Calculated properties

polar orthorhombic (Pca21) Hf0.5Zr0.5O2 with Al on 6.25% of the cation sites and H on 3.12% of the anion sites, stress-free, one quasi-random Hf15Zr15Al2O62H2 cell, single domain, axis 1 the long one and 3 along the polarization as counted from fluorite by DFT (PBEsol) (remark: not checked against measurements) → piezoelectric constant e33 -1.48 C/m², piezoelectric constant e31 -1.51 C/m², piezoelectric constant e32 -1.49 C/m², piezoelectric constant e15 -0.26 C/m², piezoelectric constant e24 0.78 C/m²